Q: What does TASK give for substitutional C on an O site with added H near the amorphous HfO2/amorphous In3GaZn2O8 interface (6.4 Å into the amorphous In3GaZn2O8 from interface 2) (remark: one site in one model; a metastable level in HSE06; the glass itself may hold the carrier; the passivant doesn't stay bonded at the defect; includes a wider rearrangement of the stack; the same calculation in HSE06 missed its lab check)?
A: The thermodynamic charge-state transition energy (+6/+5) measured from the valence band top of amorphous In3GaZn2O8 is 0.47 eV.